compound & space group & method & shear modulus [GPa] & Young's modulus [GPa] & Poisson ratio & density [g/cm³] & hydrostatic bulk modulus [GPa] & universal anisotropy index \\
\hline
tetragonal CsCu$_{4}$Se$_{3}$ & P4/mmm, No. 123 & DFT-r2SCAN & 16.4 & 43.7 & 0.33 & 6.14 & 43.0 & 1.3 \\